{"compound": "NiFe (001) surface", "space_group": "Cccm", "system": "6.2 Å thick layer", "method": "EAM (force field)", "surface energy [J/m2]": 1.84}
{"compound": "Co6Pd", "space_group": "C2/m", "system": "(100) surface, 8.4 Å film", "method": "vdW-DF-C09", "remark": "doubtful: it includes the strain energy of another functional's geometry", "surface energy [J/m2]": 2.95}
{"compound": "RbAuBr3", "space_group": "C2/m", "system": "(010) surface, 14.9 Å film", "method": "PBEsol+D3", "remark": "doubtful: it includes the strain energy of another functional's geometry", "surface energy [J/m2]": 0.31}
{"compound": "CdHgZnTe₃ (010) surface", "space_group": "Imm2", "system": "4.5 Å thick layer", "method": "WC", "remark": "doubtful: it includes the strain energy of another functional's geometry", "surface energy [J/m2]": 0.25}
{"compound": "Ga₂NAs (100) surface", "space_group": "Pmn2₁", "system": "7.1 Å thick layer", "method": "PBEsol+D3(BJ)", "remark": "doubtful: it includes the strain energy of another functional's geometry", "surface energy [J/m2]": 1.07}
{"compound": "ordered In₀.₅Al₀.₅N (010) surface", "space_group": "Cm", "system": "6.6 Å thick layer", "method": "r2SCAN", "surface energy [J/m2]": 1.77}
{"compound": "TiMoGe₂Si₂ (100) surface", "space_group": "C2", "system": "4.2 Å thick layer", "method": "PBEsol", "surface energy [J/m2]": 1.54}
{"compound": "LaIrP", "space_group": "I41md", "system": "(110) surface, 7.3 Å film", "method": "optB88-vdW", "remark": "doubtful: it includes the strain energy of another functional's geometry", "surface energy [J/m2]": 1.30}
{"compound": "BAlAsSb (11-20) surface", "space_group": "R3m", "system": "7.7 Å thick layer", "method": "r2SCAN", "remark": "doubtful: it includes the strain energy of another functional's geometry", "surface energy [J/m2]": 0.85}
{"compound": "VNbC2", "space_group": "R-3m", "system": "(10-10) surface, 3.5 Å film", "method": "PBE", "surface energy [J/m2]": 2.58}
{"compound": "ordered Mg₀.₆Zn₀.₄O (110) surface", "space_group": "I4/mmm", "system": "6.4 Å thick layer", "method": "MACE-MPA-0 (machine-learned potential)", "surface energy [J/m2]": 0.75}
{"compound": "thortveitite-type zinc pyrovanadate (110) surface", "system": "10.1 Å thick layer", "method": "r2SCAN", "surface energy [J/m2]": 0.50}